| crystal | symmetry | case | functional | remark | result |
|---|---|---|---|---|---|
| copper(II) metasilicate | Pmma, orthorhombic | (001)-plane biaxial strain: -0.8% | r²SCAN+D3(BJ) | not the ground state | max. atomic spin moment m$_s$ 0.694 μB; E$_{strained}$ − E$_{unstrained}$ 0.957 meV atom⁻¹; average in-plane stress (tensile positive) -1.518 GPa |
| F$_6$OsSr | R$\bar{3}$, rhombohedral | - | WC | - | max. atomic spin moment m$_s$ 1.451 μB |
| Ca$_2$O$_8$V$_3$ | C2/m, monoclinic | (001)-plane biaxial strain: -0.75% | r2SCAN | - | max. atomic spin moment m$_s$ 0.865 μB; E$_{strained}$ − E$_{unstrained}$ 6.294 meV atom⁻¹; average in-plane stress (tensile positive) -3.391 GPa |
| Br$_3$CoK | P6$_3$/mmc, hexagonal | in the ferromagnetic phase | HSE06 | - | max. atomic spin moment m$_s$ 2.644 μB |